DFT-HSE06 gives Cd4SiGe3P4As4 (P1) a computed energy gap of 1.30 eV.

vdW-DF predicts that the (100) surface of CaRh2GaGe (P4/nmm) (6.2 Å film) (remark: doubtful: it includes the strain energy of another functional's geometry) has a surface energy of 1.15 J m⁻².

r2SCAN+SOC predicts that the (100) surface of HfRh₂Al₅ (I4/mmm) (thickness t = 10.1 Å) has a work function φ of 4.59 eV.

DFT-HSE06 predicts that Sr₅CaSe₆ (P6̄2m) has a heat of formation of -2.13 eV atom⁻¹.

BEEF-vdW gives Pu₂SOF₂ (P4̄m2) a magnetization M of 1.67 μB per atom.

DFT-HSE06 gives Fe₂Pd₈Ag (C2/m) a near-Fermi-level density of states (DOS, window half-width ≈ 0.4 eV) of 0.405 states/eV per atom, a spin polarisation near the Fermi level of -48.67 % and a highest spin magnetic moment among all atomic sites of 3.788 μ_B.

HSE12s gives a (100) thin film of ScPd₇Ge₂ (thickness ≈ 8 Å, indices referred to the ordered cell, Pt substituted for the outermost Pd) a near-Fermi-level density of states (DOS, window half-width ≈ 0.2 eV) of 0.274 states/eV per atom.

DFT-PBEsol gives BaInAs (Pnma) a compression modulus of 38 GPa.